Computed values

DFT (r2SCAN) predicts that C1 Fe2 P1 Zr1 (space group Cmcm) has an electrons per atom (filled shells, Zr 4d) of 3.0, an electrons per atom (filled shells, Fe 3d) of 6.8, a band centre from the Fermi level (filled shells, Fe 3d) of -2.92 eV, an electrons per atom (filled shells, C 2p) of 3.4, a band centre from the Fermi level (filled shells, C 2p) of -4.40 eV and an electrons per atom (filled shells, P 3p) of 3.8.
r2SCAN+rVV10 gives Cs1 La1 Se4 Si1 (space group P21) an electrons per atom (filled shells, Cs 5p) of 6.0, a band centre from the valence band top (filled shells, Cs 5p) of -7.72 eV, an electrons per atom (filled shells, La 5d) of 1.7, an electrons per atom (filled shells, La 4f) of 0.2, a band centre from the valence band top (filled shells, La 4f) of -0.99 eV and an electrons per atom (filled shells, Si 3p) of 2.3.
r2SCAN+rVV10 gives C18H9Cl3FeI2 (space group P-1) an electrons per atom (filled shells, Fe 3d) of 6.7, a band centre from the valence band top (filled shells, Fe 3d) of -0.59 eV, an electrons per atom (filled shells, C 2p) of 3.0, an electrons per atom (filled shells, H 1s) of 0.7, a band centre from the valence band top (filled shells, H 1s) of -7.01 eV and an electrons per atom (filled shells, I 5p) of 4.9.
DFT (r2SCAN) predicts that Ge4 La2 Pd1 Zn3 (space group P-4m2) has an electrons per atom (filled shells, Zn 3d) of 9.9, a band centre from the Fermi level (filled shells, Zn 3d) of -7.94 eV, an electrons per atom (filled shells, Ge 4s) of 1.5, a band centre from the Fermi level (filled shells, Ge 4s) of -8.79 eV, an electrons per atom (filled shells, Ge 4p) of 3.2 and a band centre from the Fermi level (filled shells, Ge 4p) of -3.18 eV.
DFT (r2SCAN) predicts that Pt1 Rh5 Ta6 (space group Immm) has an electrons per atom (filled shells, Ta 5d) of 3.9, a band centre from the Fermi level (filled shells, Ta 5d) of -2.65 eV, an electrons per atom (filled shells, Rh 4d) of 8.2, a band centre from the Fermi level (filled shells, Rh 4d) of -3.14 eV, an electrons per atom (filled shells, Pt 5d) of 8.8 and a band centre from the Fermi level (filled shells, Pt 5d) of -4.33 eV.
r2SCAN+rVV10 predicts that SO2ClF (space group Pca21) has an electrons per atom (filled shells, F 2p) of 5.4 and a band centre from the valence band top (filled shells, F 2p) of -4.79 eV.
DFT (r2SCAN) predicts that Au4 Sc5 Ti1 (space group P4/mmm) has an electrons per atom (filled shells, Sc 3d) of 1.9, a band centre from the Fermi level (filled shells, Sc 3d) of -2.05 eV, an electrons per atom (filled shells, Ti 3d) of 2.9, a band centre from the Fermi level (filled shells, Ti 3d) of -0.83 eV, an electrons per atom (filled shells, Au 5d) of 9.6 and a band centre from the Fermi level (filled shells, Au 5d) of -5.21 eV.
r2SCAN+U predicts that Li2 Mn1 O8 Ra1 V2 (space group P-3) has an electrons per atom (filled shells, Mn 3d) of 5.1, a band centre from the valence band top (filled shells, Mn 3d) of -2.11 eV, an electrons per atom (filled shells, V 3d) of 3.0, a band centre from the valence band top (filled shells, V 3d) of -4.14 eV, an electrons per atom (filled shells, O 2p) of 5.0 and a band centre from the valence band top (filled shells, O 2p) of -3.19 eV.
DFT (r2SCAN) gives TaPdPt (space group Ama2) an electrons per atom (filled shells, Ta 5d) of 3.8, a band centre from the Fermi level (filled shells, Ta 5d) of -3.39 eV, an electrons per atom (filled shells, Pd 4d) of 9.2, a band centre from the Fermi level (filled shells, Pd 4d) of -3.68 eV, an electrons per atom (filled shells, Pt 5d) of 8.9 and a band centre from the Fermi level (filled shells, Pt 5d) of -3.99 eV.
r2SCAN+rVV10 gives Ag1 Br5 Ca1 Hg1 (space group C2/c) an electrons per atom (filled shells, Ag 4d) of 9.9, a band centre from the valence band top (filled shells, Ag 4d) of -2.01 eV, an electrons per atom (filled shells, Hg 5d) of 10, a band centre from the valence band top (filled shells, Hg 5d) of -5.93 eV, an electrons per atom (filled shells, Br 4p) of 5.6 and a band centre from the valence band top (filled shells, Br 4p) of -1.84 eV.
DFT (r2SCAN) gives Ba2 F1 O3 Sc1 (space group P4/nmm) an electrons per atom (filled shells, F 2p) of 5.8 and a band centre from the valence band top (filled shells, F 2p) of -3.95 eV.
DFT (r2SCAN) gives Fe13 Ga9 (space group C2/m) an electrons per atom (filled shells, Fe 3d) of 6.7, a band centre from the Fermi level (filled shells, Fe 3d) of -2.80 eV, an electrons per atom (filled shells, Ga 4s) of 1.2, a band centre from the Fermi level (filled shells, Ga 4s) of -7.16 eV, an electrons per atom (filled shells, Ga 4p) of 2.5 and a band centre from the Fermi level (filled shells, Ga 4p) of -3.82 eV.
r2SCAN+rVV10 predicts that Cs2 La2 S6 U1 (space group C2/m) has an electrons per atom (filled shells, Cs 5p) of 6.0, a band centre from the valence band top (filled shells, Cs 5p) of -8.87 eV, an electrons per atom (filled shells, La 5d) of 1.7, an electrons per atom (filled shells, La 4f) of 0.2, a band centre from the valence band top (filled shells, La 4f) of -2.03 eV and an electrons per atom (filled shells, U 6d) of 2.3.
DFT (r2SCAN) predicts that Ge1 Os1 Si1 Y1 (space group P21/m) has an electrons per atom (filled shells, Y 4d) of 2.1, a band centre from the Fermi level (filled shells, Y 4d) of -2.74 eV, an electrons per atom (filled shells, Os 5d) of 7.3, a band centre from the Fermi level (filled shells, Os 5d) of -3.15 eV, an electrons per atom (filled shells, Ge 4s) of 1.4 and a band centre from the Fermi level (filled shells, Ge 4s) of -9.22 eV.
DFT (r2SCAN) gives Ba1 Mn2 N1 P1 (space group Cmcm) an electrons per atom (filled shells, N 2p) of 4.5 and a band centre from the valence band top (filled shells, N 2p) of -3.73 eV.
DFT (r2SCAN) gives Zn(BH4)2 (space group I4122) an electrons per atom (filled shells, Zn 3d) of 10, a band centre from the valence band top (filled shells, Zn 3d) of -5.02 eV, an electrons per atom (filled shells, B 2p) of 2.9, a band centre from the valence band top (filled shells, B 2p) of -1.84 eV, an electrons per atom (filled shells, H 1s) of 1.0 and a band centre from the valence band top (filled shells, H 1s) of -3.19 eV.
r2SCAN+rVV10 gives C12H7Cl3 (space group P-1) an electrons per atom (filled shells, C 2p) of 3.0, an electrons per atom (filled shells, H 1s) of 0.7, a band centre from the valence band top (filled shells, H 1s) of -5.79 eV, an electrons per atom (filled shells, Cl 3p) of 5.1 and a band centre from the valence band top (filled shells, Cl 3p) of -3.59 eV.
DFT (r2SCAN) gives La2MgNi4Ga3 (space group P-4m2) an electrons per atom (filled shells, La 5d) of 2.3, a band centre from the Fermi level (filled shells, La 5d) of -2.48 eV, an electrons per atom (filled shells, La 4f) of 0.2, a band centre from the Fermi level (filled shells, La 4f) of -1.64 eV, an electrons per atom (filled shells, Ni 3d) of 8.9 and a band centre from the Fermi level (filled shells, Ni 3d) of -1.80 eV.
DFT (r2SCAN) gives Cu3 Ga2 Mg2 (space group C2/m) an electrons per atom (filled shells, Cu 3d) of 9.8, a band centre from the Fermi level (filled shells, Cu 3d) of -3.38 eV, an electrons per atom (filled shells, Ga 4s) of 1.4, a band centre from the Fermi level (filled shells, Ga 4s) of -6.83 eV, an electrons per atom (filled shells, Ga 4p) of 3.2 and a band centre from the Fermi level (filled shells, Ga 4p) of -3.19 eV.
DFT (r2SCAN) predicts that Ag1 Li2 Sn2 (space group I41/amd) has an electrons per atom (filled shells, Ag 4d) of 9.8, a band centre from the Fermi level (filled shells, Ag 4d) of -5.16 eV, an electrons per atom (filled shells, Sn 5s) of 1.5, a band centre from the Fermi level (filled shells, Sn 5s) of -7.22 eV, an electrons per atom (filled shells, Sn 5p) of 3.2 and a band centre from the Fermi level (filled shells, Sn 5p) of -2.38 eV.
DFT (r2SCAN) gives In9 Ir4 Sc11 (space group Cmmm) an electrons per atom (filled shells, In 5p) of 2.5 and a band centre from the Fermi level (filled shells, In 5p) of -2.61 eV.
r2SCAN+rVV10 predicts that RbAuH2F8 (space group C2/m) has an electrons per atom (filled shells, F 2p) of 5.5 and a band centre from the valence band top (filled shells, F 2p) of -2.25 eV.
DFT (r2SCAN) predicts that Na2 O8 P2 Th1 (space group C2/c) has an electrons per atom (filled shells, Th 6d) of 1.4, a band centre from the valence band top (filled shells, Th 6d) of -3.54 eV, an electrons per atom (filled shells, Th 5f) of 0.6, a band centre from the valence band top (filled shells, Th 5f) of -2.13 eV, an electrons per atom (filled shells, P 3p) of 1.0 and a band centre from the valence band top (filled shells, P 3p) of -4.76 eV.
DFT (r2SCAN) gives La2Co4InGe3 (space group P-4m2) an electrons per atom (filled shells, Ge 4p) of 3.1 and a band centre from the Fermi level (filled shells, Ge 4p) of -3.09 eV.